The point defect In_{Si} in orthorhombic nickel monosilicide (Pnma) was studied in r2SCAN meta-GGA (remark: not checked against measurements), where its E_sol(In), μ_In = E_bulk(In), μ_Si = E_bulk(Si) equals 1.27 eV.

Within ωB97M-V//ωB97X-D3(BJ), the gas-phase dissociation Ti(NEt2)2⁺ (rearranged) → Ti(NEt2) + NEt2⁺ (rearranged) (remark: not checked against measurements; a ground state's spin is unsure) is found to have a reaction energy for dissociation at 0 K of 3.42 eV.

Within r2SCAN+rVV10, a free-standing (111) film of 3 cation layers cut from monoclinic (P21/c) Hf0.5Zr0.5O2 (Hf and Zr in alternate planes, in-plane lattice relaxed, with areas as cut, bare) (remark: not checked against measurements) is found to have an average bond length of 2-fold coordinated surface O of 1.99 angstrom, a mean net Bader charge of surface O coordinated to 2 metal atoms of -1.25 e, an average bond length of 3-fold coordinated surface O of 2.13 angstrom, a mean net Bader charge of surface O coordinated to 3 metal atoms of -1.33 e, an average bond length of 4-fold coordinated surface O of 2.20 angstrom and a mean net Bader charge of surface O coordinated to 4 metal atoms of -1.35 e.

Within HSE06 hybrid DFT, GaN (wurtzite), Zn content 25% and Mo content 8.33% of cation sites (zero external stress, random alloy modelled by one Ga₃₂Zn₁₂Mo₄N₄₈ SQS) (remark: not checked against measurements) is found to have a square of the thickness-mode electromechanical coupling factor kt of 1.0 %.